(101) surface of α-cristobalite SiO$_2$ with 4.9 Q³ silanols/nm², band of the bend of CH bonded to two C and Ru (mixed with the C-C stretch of CH bonded to two C and Ru; the 4th highest in wavenumber of 5 such; 2 modes per cell) at the reacting site before the step O-Ru(C5H5)* + H2O + H2O → O-Ru(OH)* + CpH + H2O (earlier: RuCp2 binds at O-H and loses Cp as CpH), 1.6 nm² cell / PBEsol (remark: not checked against measurements) / integrated IR absorption intensity per cell, polarised along the surface normal: 88 km/mol